monoclinic zirconium oxide, C on the O site complexed with Ti on the Zr site, charge -1, spin 1/2, on the O site with 4 Zr at a mean 2.21 Å, about C1 symmetry, nucleus: O with 3 Zr at 2.12 to 2.21 Å and 1 Ti at 2.32 Å, 2.57 Å from the atom with the most spin / PBEsol on HSE06 geometries (remark: this charge is never the stable one) / isotropic ¹⁷O hyperfine coupling a -17.8 MHz / axial ¹⁷O hyperfine coupling b (A∥ = a + 2b) -10.2 MHz / quadrupole coupling eQVzz/h of ¹⁷O -1.46 MHz / net spin on the atom (in its Voronoi cell) 0.067 electrons
ferroelectric orthorhombic hafnium dioxide, Mg on the Hf site complexed with the H interstitial, charge 0, spin 1/2, about C1 symmetry, nucleus: O with 1 Mg at 2.10 Å and 2 Hf at 2.24 to 2.27 Å, with the most spin / r2SCAN on HSE06 geometries (remark: this charge is never the stable one; the electron may be partly the host's own; in a test radical the isotropic part was over 25% off the all-electron value) / isotropic ¹⁷O hyperfine coupling a -93.2 MHz / axial ¹⁷O hyperfine coupling b (A∥ = a + 2b) -116 MHz
HfZrO4 (hafnium zirconate) (Pc), Y on the Hf site complexed with a vacant O site, polar orthorhombic phase, Hf and Zr in alternate (001) planes, charge 0, spin 1/2, on the O site with 2 Hf and 1 Zr at a mean 2.11 Å, about C1 symmetry, nucleus: O with 1 Hf at 2.00 Å, 1 Zr at 2.12 Å and 1 Y at 2.24 Å, 3.17 Å from the atom with the most spin / DD-PBE0 on HSE06 geometries / isotropic ¹⁷O hyperfine coupling a -7.97 MHz / axial ¹⁷O hyperfine coupling b (A∥ = a + 2b) -2.01 MHz / quadrupole coupling eQVzz/h of ¹⁷O -1.23 MHz / net spin on the atom (in its Voronoi cell) 0.031 electrons
sapphire (aluminium oxide), N on the O site complexed with the Cu interstitial, charge +2, spin 1, about C1 symmetry, nucleus: O with 4 Al at 1.90 to 2.08 Å and 1 Cu at 2.01 Å, 2.01 Å from the atom with the most spin / DD-PBE0 on HSE06 geometries / isotropic ¹⁷O hyperfine coupling a -7.51 MHz / axial ¹⁷O hyperfine coupling b (A∥ = a + 2b) -4.48 MHz / quadrupole coupling eQVzz/h of ¹⁷O 2.09 MHz / net spin on the atom (in its Voronoi cell) 0.038 electrons